* (11-20)-oriented Cd3MgSe3Te surface (P3m1), 10.9 Å thick: DFT-HSE06 surface energy γ 0.26 J m⁻²